Calculated properties

1. gas-phase dissociative ionization e⁻ + InMe2(SH) → InMe(SH)⁺ + CH3 + 2 e⁻: CCSD(T)//ωB97X-D3(BJ) (remark: not checked against measurements) thermodynamic threshold (T = 0 K) 9.24 eV
2. gas-phase dissociative electron attachment e⁻ + CoCp(NH3) → Co(NH3)⁻ (as loosely held pieces) + Cp: ωB97M-V//ωB97X-D3(BJ) (remark: not checked against measurements) thermodynamic threshold (T = 0 K) 3.14 eV
3. the gas-phase ion-pair formation e⁻ + SnH3(SMe) → SnH2(SMe)⁺ + H⁻ + e⁻: CCSD(T)//ωB97X-D3(BJ) (remark: not checked against measurements) thermodynamic threshold (T = 0 K) 9.40 eV
4. gas-phase dissociative ionization e⁻ + WO2Me → W(O)Me⁺ + O + 2 e⁻: CCSD(T)//ωB97X-D3(BJ) (remark: not checked against measurements; some of this molecule's thresholds have a large triples correction) thermodynamic threshold (T = 0 K) 14.94 eV
5. electron-induced dipolar dissociation of gaseous YCl2I into Cl⁻ and YClI⁺: CCSD(T)//ωB97X-D3(BJ) (remark: not checked against measurements) thermodynamic threshold (T = 0 K) 8.37 eV
6. electron-attachment-induced PF3 loss from gas-phase RuH2(PF3)3 giving RuH2(PF3)2⁻: PBE0-D3(BJ)//ωB97X-D3(BJ) (remark: not checked against measurements) thermodynamic threshold (T = 0 K) -0.13 eV
7. the gas-phase dissociative ionization e⁻ + B(AsH3) → B + AsH3⁺ + 2 e⁻: ωB97M-V//ωB97X-D3(BJ) (remark: not checked against measurements) thermodynamic threshold (T = 0 K) 9.90 eV
8. dissociative electron capture by gaseous BeH2 to give BeH + H⁻: B2GP-PLYP-D3(BJ)//ωB97X-D3(BJ) (remark: not checked against measurements) thermodynamic threshold (T = 0 K) 3.36 eV
9. the gas-phase dissociative ionization e⁻ + tBuOH → CH3C(CH2)(CH3)OH + H⁺ + 2 e⁻, parent molecule: tert-butanol: CCSD(T)//ωB97X-D3(BJ) thermodynamic threshold (T = 0 K) 17.95 eV
10. gas-phase dissociative ionization e⁻ + HfMeF → HfF⁺ + CH3 + 2 e⁻: CCSD(T)//ωB97X-D3(BJ) (remark: not checked against measurements; the spin-orbit correction may lower a closed shell slightly too much) thermodynamic threshold (T = 0 K) 10.15 eV
11. the gas-phase dissociative electron attachment e⁻ + 4-ClC6H4NH2 → C6H5ClN⁻ (SMILES [NH]c1ccc(Cl)cc1) + H, parent molecule: 4-chloroaniline: r2SCAN-D4//ωB97X-D3(BJ) (remark: not checked against measurements) thermodynamic threshold (T = 0 K) 1.94 eV
12. the gas-phase dissociative electron attachment e⁻ + IrOF → IrO + F⁻: ωB97M-V//ωB97X-D3(BJ) (remark: not checked against measurements; unsure, as CCSD(T) disagrees; a ground state's spin is unsure) thermodynamic threshold (T = 0 K) 1.80 eV